Calculated properties

## gaseous AlMe2F, name: fluorodimethylaluminium
binary-encounter-Bethe (BEB) theory on Hartree-Fock orbitals with an ωB97M-V threshold results
remark: not checked against measurements
total electron-impact ionization cross section at 12 eV: 0.230 Å²
total electron-impact ionization cross section at 15 eV: 0.795 Å²
total electron-impact ionization cross section at 20 eV: 2.94 Å²
total electron-impact ionization cross section at 30 eV: 6.09 Å²
total electron-impact ionization cross section at 50 eV: 8.74 Å²
total electron-impact ionization cross section at 70 eV: 9.36 Å²

## c-silicon, point defect Ta_Si, charge -1, spin 1, about Td symmetry, nucleus: Si with 4 Si at 2.35 to 2.36 Å, 7.72 Å from the atom with the most spin, mean of 12 alike
PBEsol on HSE06 geometries results
remark: the isotropic part lacks core polarization
isotropic ²⁹Si hyperfine coupling a: -1.96 MHz
axial ²⁹Si hyperfine coupling b (A∥ = a + 2b): 0.07 MHz

## monoclinic hafnia [#14], point defect Hf_i, in its lowest form at each charge
HSEsol results
remark: a doubtful state; not checked against measurements
transition level above valence band (+4/+3): 3.21 eV
pressure coefficient of the transition level's height above the valence band (+4/+3): -6 meV/GPa
pressure coefficient of the transition level's depth below the conduction band (+4/+3): 17 meV/GPa

## non-crystalline In-Zn oxide of metal composition In:Zn = 1:5, Zn atom (bonded to 4 O; 3.76 Å from the defect) at interstitial H (charge -1; as H on metal; nearest metals Zn at 1.6 Å, Zn at 1.7 Å, Zn at 2.7 Å, Zn at 2.8 Å and In at 2.8 Å)
HSE06 on r2SCAN geometries results
remark: such values missed their lab check; a learned potential made the glass; usually not the lowest form at this charge
quadrupole coupling C_Q of ⁶⁷Zn: -30.1 MHz

## surface-hydroxylated bixbyite-structured Y2O3(111) bearing 3.1 bridge-bonded OH per nm², N atom (in C6H6N; bonded to H and C, and to Y of the surface) of the adsorbed product of the step OH* + aniline → NHPh* + H2O, coverage 0.52 per nm²
HSE06 ΔSCF on r2SCAN+rVV10 geometries results
remark: its lab check passed, but had no case like this; the product may have lower forms
core-level N 1s binding energy (from the vacuum level of the adsorbate-free surface, calibrated to one measured line): 401.46 eV

## wurtzite AlN with Zn on 25% of the cation sites and Hf on 25% of the cation sites, stress-free, one quasi-random Al24Zn12Hf12N48 cell
DFT-LDA results
remark: the same calculation in r2SCAN+rVV10 missed its lab check
electromechanical coupling kt²: 24.5 %

## non-crystalline In-Zn oxide of metal composition In:Zn = 1:3, O atom (neighbours Zn at 1.90 Å (which has 4 O), Zn at 2.04 Å (4 O), In at 2.14 Å (5 O), In at 2.19 Å (6 O)), defect-free, quenched sample 2, 1 eV broadening, energy scale calibrated to ZnO's measured peak
r2SCAN with a full core hole results
remark: such values missed their lab check; a learned potential made the glass
onset of the O K-edge absorption (where the cross-section reaches 0.25 Mb): 531.89 eV
centroid of the O K-edge absorption (over 528 to 548 eV): 538.57 eV
peak energy of the O K-edge absorption (1st of 3 peaks): 534.1 eV
peak energy of the O K-edge absorption (2nd of 3 peaks): 538.4 eV
peak energy of the O K-edge absorption (3rd of 3 peaks): 546.5 eV

## As dangling bond (backed by two Ga) with added Cl near the interface of Al2O3 on As-terminated GaAs(001), 0.7 Å into the GaAs from interface 1, the upper As-terminated (001) face of GaAs against Al2O3
hybrid DFT (HSE06) results
remark: one site in one model; the passivant doesn't stay bonded at the defect; the defect moves or rebonds away from this site
net spin moment (charge state 0): 0.00 μB
length of the Cl atom's shortest bond, to Al (charge state 0): 2.32 Å
intrinsic atomic orbital (IAO) charge of the Cl atom (charge state 0): -0.33 e

## oxygen vacancy with 2 incorporated hydrogen atoms near the interface of amorphous Al2O3 on amorphous InGaZn4O7, 2.2 Å into the amorphous InGaZn4O7 from interface 1
HISS results
remark: one site in one model; a lower structure may be missing; the passivant doesn't stay bonded at the defect; includes a wider rearrangement of the stack; not checked against measurements
binding energy (positive if bound) relative to 2 free H atoms (Fermi level at the VBM of amorphous InGaZn4O7): 10.68 eV
binding energy (positive if bound) relative to 2 free H atoms (Fermi level at mid-gap of amorphous InGaZn4O7): 7.29 eV

## methanol molecule adsorbed on the clean (111) surface of Cu2O, coverage 0.81 per nm², intact
r2SCAN+rVV10 results
adsorption energy (negative if bound): -1.21 eV

## Si-Ge bond oxidation in an aqueous medium with H2O2 as the oxidizing agent (SiGe represented by a SiH(OH)2-GeH3 cluster), 3 further explicit waters, etchant at 1 mol/L, multistep oxidation
PBE0-D3(BJ)/SMD//B3LYP-D4 results
remark: this method missed its lab check; in ωB97M-V/SMD it lies below a neighboring minimum, so is no barrier from that side
Gibbs energy of the first transition state relative to the separated reactants (Si-O forms and H transfer, 25 °C): 71.0 kJ/mol
Gibbs energy of the second transition state relative to the separated reactants (2 H transfers, 25 °C): 64.3 kJ/mol

## Zr(OMe)4 adsorbed on hydroxylated α-Al2O3(0001), with 15.3 bridging OH per nm², coverage 0.73 per nm², intact
r2SCAN+rVV10 results
shortest bond from adsorbate Zr to surface O: 2.42 Å
shortest hydrogen bond (O-H···O, from the surface's H to the acceptor): 1.61 Å
largest change in Zr-O bond length on adsorption: 0.152 Å
largest change in C-O bond length on adsorption: 0.013 Å

## CH2OH* → CHOH* + H* on Co(0001)
optB88-vdW//rev-vdW-DF2 results
remark: not checked against measurements
reaction energy (each species adsorbed separately): -0.16 eV

## amorphous In-Ga-Zn oxide (In:Ga:Zn = 1:1:4), H atom (neighbours Zn at 1.64 Å (which has 3 O), Zn at 1.78 Å (4 O); nearest O at 2.73 and 2.73 Å) at an O vacancy holding one H (charge 0; as H on metal; the missing O was bonded to 1 Ga and 2 Zn; nearest metals Ga at 1.8 Å, Zn at 1.9 Å, Zn at 2.1 Å, Zn at 3.2 Å and Zn at 3.2 Å)
LAK on r2SCAN geometries results
remark: not checked against measurements; a learned potential made the glass; this form is never the stable one in HSE06
isotropic ¹H hyperfine coupling: 79.8 MHz
principal ¹H hyperfine value (smallest in size): 76.2 MHz
principal ¹H hyperfine value (middle in size): 76.9 MHz
principal ¹H hyperfine value (largest in size): 86.2 MHz

## hydroxylated monoclinic ZrO2(-111), with 4.5 bridging OH per nm², reaction butanal → butanal* (bound by its C and its O), 1.33 nm² cell, gas at 10 Pa
transition-state theory on optB88-vdW//r2SCAN+rVV10 results
remark: r2SCAN+rVV10 missed its lab check on sticking probabilities; includes a rearrangement of the surface; the product can fall back, so it assumes a further step that takes 1 s; with estimated vibrations
log10 of the net rate per site in s⁻¹, ignoring competing reactions (150 °C): -3.1
log10 of the net rate per site in s⁻¹, ignoring competing reactions (250 °C): -5.2
log10 of the net rate per site in s⁻¹, ignoring competing reactions (350 °C): -6.7
log10 of the net rate per site in s⁻¹, ignoring competing reactions (450 °C): -7.8

## gas-phase dissociation NbCl5(PH3)⁺ (in loosely held pieces) → NbCl4(PH3) + Cl⁺
ωB97M-V//ωB97X-D3(BJ) results
remark: not checked against measurements; DFT may falsely share the charge between the ion's pieces
dissociation energy at 0 K: 6.45 eV

## rutile stannic oxide [#136], point defect N_O, charge -1, no free-carrier scattering, 1e20 defects/cm³
r2SCAN + T-matrix and Boltzmann transport results
remark: this method missed its lab check on dopants that give free carriers; the defect's scattering is probably a little low
mean phonon-defect scattering rate from the force-constant change alone (1.5 THz): 0.072 ns⁻¹
mean phonon-defect scattering rate from the force-constant change alone (2 THz): 0.28 ns⁻¹
mean phonon-defect scattering rate from the force-constant change alone (3 THz): 6.6 ns⁻¹
mean phonon-defect scattering rate from the force-constant change alone (4 THz): 16 ns⁻¹
mean phonon-defect scattering rate from the force-constant change alone (6 THz): 25 ns⁻¹
mean phonon-defect scattering rate from the force-constant change alone (8 THz): 29 ns⁻¹

## gas-phase reaction MoF5(OiPr) → MoF5 + OiPr
a collision-limit estimate on r2SCAN-D4//PBE0-D3(BJ) results
remark: not checked against measurements
log10 of an upper bound on the high-pressure rate constant in s⁻¹ (200 °C): -13.2
log10 of an upper bound on the high-pressure rate constant in s⁻¹ (300 °C): -7.4
log10 of an upper bound on the high-pressure rate constant in s⁻¹ (400 °C): -3.3

## otherwise H-terminated Si(001)-(2×1), reaction BH2* + H* → BH* + H2(g) (elimination from an adsorbed fragment; the group's H leaves with the other site's H) at the two atoms of one dimer (Ge-BH2 and Ge-H), 2.36 nm² cell
rev-vdW-DF2//r2SCAN+rVV10 results
remark: not checked against measurements; other bonds change too; the surface rearranged as it relaxed
activation barrier (from the start of the path): 1.46 eV
reverse barrier (from the adsorbed products): 0.21 eV

## gas-phase dissociation SnMe3(SiMe3)⁺ → SnMe3 + SiMe3⁺
ωB97M-V//ωB97X-D3(BJ) results
remark: not checked against measurements
dissociation energy at 0 K: 1.43 eV

## reaction Al(Me-amd)(CH3)2* → Al(CH3)2* + Me-amd* on Ru(0001), Me-amd: N,N'-dimethylacetamidinate
RPBE//rev-vdW-DF2 results
energy of the transition state relative to the gas-phase reactant: 0.12 eV

## Br in place of one Al atom 4.9 Å below the Al/Sc-terminated Al3Sc(111) surface
r2SCAN+rVV10 on rescaled rev-vdW-DF2 geometries results
remark: the same calculation in rev-vdW-DF2 missed its lab check on pure metals
substitution energy (Br taken from gaseous HBr minus ½ H2, Al returned to solid Al): 1.96 eV

## methylated amorphous SiO2 as a model for SiOCH, with 2.8 Si–CH3 nm⁻² and 1.4 OH nm⁻², reaction O-[C4H12NSi]* + MoO2Cl2 → O-MoOCl2(O[C4H12NSi])* at a full inhibitor layer of bis(dimethylamino)dimethylsilane (bound by SiMe2(NMe2)2 + H* → SiC4H12N* + C2H7N; 0.7 per nm²), 1.45 nm² cell, gas at 10 Pa
transition-state theory on HSE06-D3(BJ)//r2SCAN+rVV10 results
remark: not checked against measurements; from a constrained structure, not a true saddle; one patch of a glass that a learned potential made; the slab may have a lower form; with estimated vibrations
log10 of the rate constant of the reaction from the adsorbed state in s⁻¹ (400 °C): -1.7

## Ca-substituted m-phase ZrO2 (P21/c) with a Ca cation fraction of 3.12% and a compensating O-vacancy fraction of 1.56%, clamped to the polar phase's (001) plane at 0% biaxial strain, in its own lowest orientation, one quasi-random Zr31CaO63 cell
DFT (PBEsol) results
remark: not checked against measurements
mean static permittivity (at fixed strain): 20.4
static permittivity normal to the film (at fixed strain, with its long axis along the film's normal and its twofold axis in the film's plane): 17.0
mean optical permittivity: 5.25
lowest principal static permittivity (at fixed strain): 16.8
middle principal static permittivity (at fixed strain): 21.9
highest principal static permittivity (at fixed strain): 22.5

## B4 zinc(II) oxide, point defect Ta_Zn, charge +3, no free-carrier scattering, 1e20 defects/cm³, 300 K, relaxation-time approximation
HSE06 (partly with r2SCAN force constants) + T-matrix and Boltzmann transport results
remark: the same calculation in r2SCAN missed its lab check on dopants that give free carriers; the defect's scattering is probably a little low
phonon frequency (below which 50% of the heat is carried): 1.7 THz
phonon mean free path (below which 50% of the heat is carried): 95 nm

## gas-phase reaction ZnCl → Zn + Cl
PBE0-D3(BJ) results
bond dissociation enthalpy at 298 K: 220.7 kJ/mol
reaction entropy at 298 K and 1 bar: 82 J/(mol K)

## Si4O5N2/Si(001) stack, N atom (bonded to 3 Si at 1.70 to 1.71 Å; 3.7 Å into the amorphous Si4O5N2 from the interface) in a stack
r2SCAN ΔSCF on HSE06 geometries results
remark: atoms' shifts narrowly missed their lab check; one small model of the interface
core-level N 1s binding-energy shift (relative to the mean line inside the amorphous Si4O5N2): 0.03 eV

## N on O's site in amorphous In-Ga oxide (In:Ga = 2:1), at an O site originally bonded to Ga at 1.83 Å, In at 2.03 Å, In at 2.11 Å
DD-PBE0 results
remark: a learned potential made the glass; not checked against measurements, and a related check on crystals missed; one site in one model
transition level below conduction band (+1/-1): 0.80 eV
transition level above valence band (+1/-1): 2.51 eV

## β-gallium(III) oxide, point defect Ca_Ga, in its lowest form at each charge
HSEsol results
remark: not checked against measurements
transition level above valence band (0/-1): 0.70 eV
pressure coefficient of the transition level's height above the valence band (0/-1): 9 meV/GPa
pressure coefficient of the transition level's depth below the conduction band (0/-1): 35 meV/GPa

## the aqueous conversion of [Zn(C8H4O4)(H2O)5] (octahedral, singlet, ligand bound by 1 carboxyl O) to [Zn(C8H4O4)(H2O)4] (trigonal bipyramidal, singlet, ligand bound by 1 carboxyl O), balanced by liquid water; ligand, in any protonation state: phthalate
PBE0-D3(BJ)/SMD//B3LYP-D4 with no outer waters results
remark: not checked against measurements
standard Gibbs energy change at 25 °C: 7.1 kJ/mol

## r-TiO2 (rutile phase), (001) film strained 50% of the way to the lattice of WO2, space group I-4, the ideal rutile cell's axes a ≤ b
PBEsol on r2SCAN+rVV10 geometries results
remark: not checked against measurements
mean Born effective charge of Ti along a: 5.47 e
mean Born effective charge of Ti along b: 5.47 e
mean Born effective charge of Ti along c: 7.47 e
mean Born effective charge of O along a: -2.73 e
mean Born effective charge of O along b: -2.73 e
mean Born effective charge of O along c: -3.74 e

## Ca2MgPt2 [#71], r2SCAN structure, axes a < b < c
LAK results
ballistic conductance per area (across the (111) plane): 0.542 ×10¹⁵ S/m²